[r2SCAN+SOC] HfTi2Ge2 (space group P4/mbm), (101) surface, 12.2 Å film (remark: doubtful: it includes the strain energy of another functional's geometry): surface formation energy = 2.17 J/m2
[SevenNet-0 (machine-learned potential)] hexagonal ZrO (space group P-62m, no. 189), In(Zr) (6-fold site), 1 in 18: energy of substitution = 1.92 eV
[DFT-PBEsol] PbZrO3 (space group P21/c), (001) surface, 11.3 Å film: conduction band minimum below the vacuum level = 2.65 eV
[r2SCAN+rVV10] LaCu2InO4 (space group P-3m1, no. 164): electron effective mass = 0.48 m0
[LAK] HfSnS4 (space group Imma, no. 74): V/N = 24.0 Å3/atom
[rVV10] TaFeTe2 (space group P3m1): lowest Γ-point phonon frequency excluding acoustic modes (imaginary reported as negative) = 87.90 cm^-1
[WC] VB3 (space group C2/m): electronic density of states near the Fermi level (within about 0.4 eV) = 0.184 states/eV per atom
[mBEEF] TaTiNb16 (space group C2/m): electronic density of states near the Fermi level (within about 0.4 eV) = 1.391 states/eV per atom
[PBEsol+DMFT] LaTiPO (space group P4/nmm, no. 129), S(P), 1 in 8: max. long-lived d moment (PM state) = 0.250 μB, maximum instantaneous local moment of a d shell = 1.633 μB
[DFT-r2SCAN] La3RhNi2Sn3, (10-10) film, about 13 Å thick (on the ordered crystal's own axes), with Y for the outermost La: work function φ = 3.22 eV
[PET-MAD-S 1.6 (machine-learned potential)] Mo4Al3SiGe4 (space group Imm2, no. 44): bulk elastic modulus = 164 GPa
[DFT-r2SCAN] YPtZnAl2 (space group I4mm): electronic density of states near the Fermi level (within about 0.4 eV) = 0.463 states/eV per atom
[DFT-PBEsol] SrSbO2Cl (space group Cmcm, no. 63): formation enthalpy = -2.20 eV per atom
[DFT-r2SCAN] Sc5Si3 (space group P63/mcm, no. 193), Ni(Si), 1 in 12: energy of substitution = 1.73 eV
[DFT-PBEsol] ordered Cd0.5Hg0.5S0.625Te0.375 (space group Pm, no. 6), As(Te) (site 1 of 3), 1 in 6 (remark: doubtful: the moment doesn't fit the electron count, so bands are partly filled on this k-mesh): calculated electronic gap between occupied and empty levels = 0.000 eV
[DFT-PBEsol] ordered MgS0.8Se0.2 (space group I4/mmm, no. 139): elastic stiffness constant C13 = 39.61 GPa, elastic stiffness constant C33 = 147.7 GPa, elastic stiffness constant C44 = 51.45 GPa, ν_VRH = 0.218, polycrystalline longitudinal elastic wave velocity vl = 6.912 km s⁻¹, polycrystalline transverse sound velocity = 4.150 km s⁻¹
[PBEsol+D3] BaSrSn3O8 (space group Cm, no. 8): V/N = 15.6 Å3/atom
[DFT (LDA)] (1 1 0) AgInBi surface (space group F-43m, no. 216), 12.0 Å film (remark: doubtful: it includes the strain energy of another functional's geometry): surface formation energy = 0.63 J/m2
[DFT-HSE06] BaLaZn4 (space group P6/mmm, no. 191), Ca(Ba), 11.1% Ca: electronic density of states near the Fermi level (within about 0.4 eV) = 0.599 states/eV per atom
[r2SCAN-L] TiCo4Au (space group F-43m), Nb substituting for Ti, 1 in 4 (remark: doubtful: it includes the strain energy of another functional's geometry): energy of substitution = 0.49 eV
[r2SCAN+SOC] RaWF6 (space group R-3m) (remark: doubtful: it relaxed to a cell whose proportions differ from the given one's by over 8%): V/N = 15.8 Å3/atom
[DFT-PBEsol] (11-20) TiV3C2P2 surface (space group P3m1, no. 156), 6.1 Å film: electronic density of states near the Fermi level (within about 0.2 eV) = 0.706 states/eV per atom
[vdW-DF-C09] MoPd9Ag2 (space group P4/mmm), Cd substituting for Ag, 1 in 4: electronic density of states near the Fermi level (within about 0.4 eV) = 0.970 states/eV per atom
[DFT-HSE06] La2CrGa6 (space group Fm-3m) (remark: not the ground state): calculated VBM–CBM gap = 0.00 eV